{"formula": "Hf2TiSiO8", "sg": "P2", "xc": "DFT-PBEsol", "remark": "doubtful: the cell and its end members may not have kept one structure", "mixing enthalpy with respect to P2/c HfTiO₄ and P2/c HfSiO₄ [meV per atom]": -5.750}